| formula | symmetry | method | mixing energy relative to In<sub>2</sub>Ga<sub>2</sub>P<sub>3</sub>As and In<sub>2</sub>Ga<sub>2</sub>P<sub>3</sub>Sb in the Pmm2 structure [meV/atom] |
|---|---|---|---|
| In6Ga6P9SbAs2 | Pm | PBEsol | 2.559 |